First-principles data

Calculations on the reaction Si-O + HCl → Si-Cl + H-O of one molecule with one Si-O bond in normal-density SiO2 continuous random network generated by bond switching (single typical site: bond length 1.62 Å, Si under attack with 4 O neighbors, departing O with 2 Si neighbors and a bond angle of 156°) with r2SCAN on r2SCAN+rVV10 geometries (remark: barely checked against measurements; the glass is a bond-switching model; probably about 0.2 eV too low, to judge by coupled cluster on molecules; the attacked bond doesn't fully break) yield an energy of the activated complex relative to the free gas and the bare glass of 1.98 eV and a reaction barrier measured from the molecule's most stable state beside the bond of 2.15 eV.